Simulation summary

gaseous Te(CF3), name: (trifluoromethyl)tellurium
functional: ωB97X-D3(BJ)
zero-point vibrational energy (ZPVE): 0.367 eV
smallest harmonic wavenumber: 168 cm^-1
highest ν_harm: 1168 cm^-1

gaseous B(AsH3)⁺, singlet, cation of: (arsine)boron
functional: ωB97X-D3(BJ)
zero-point vibrational energy (ZPVE): 0.680 eV
smallest harmonic wavenumber: 311 cm^-1
highest ν_harm: 2386 cm^-1